amorphous In-Ga mixed oxide with a molar In-to-Ga ratio of 1:1, O atom (bonded to 2 In and 1 Ga; 3.45 Å from the defect) at an O vacancy holding one H (charge -1; as H on metal; the missing O was bonded to 1 In and 2 Ga; nearest metals Ga at 2.0 Å, Ga at 2.2 Å, In at 2.3 Å, In at 2.8 Å and In at 3.5 Å) by r2SCAN (remark: not checked against measurements; a learned potential made the glass; metals trap two of the electrons, and in HSE06 such forms are almost never as stable as charge +1; includes a lasting rearrangement of the glass; without the cell's charged background, about 0.2 eV higher per unit of positive charge; with the core hole its sign may differ) → O 1s binding energy shift without final-state effects, relative to the O average in the defect-free film -0.86 eV, ΔEB(O 1s, initial state) with respect to the same site in the defect-free cell -0.12 eV
a-InGaZnO (In:Ga:Zn = 3:2:1), O atom (bonded to 1 In, 1 Ga and 1 Zn; 2.75 Å from the defect) at an O vacancy holding one H (charge +1; as H on metal; the missing O was bonded to 2 In, 1 Ga and 1 Zn; nearest metals In at 2.0 Å, In at 2.1 Å, Ga at 2.7 Å, Zn at 2.9 Å and Zn at 3.0 Å) by r2SCAN (remark: not checked against measurements; a learned potential made the glass; without the cell's charged background, about 0.2 eV higher per unit of positive charge; with the core hole its sign may differ) → O 1s binding energy shift without final-state effects, relative to the O average in the defect-free film -0.09 eV, ΔEB(O 1s, initial state) with respect to the same site in the defect-free cell -0.16 eV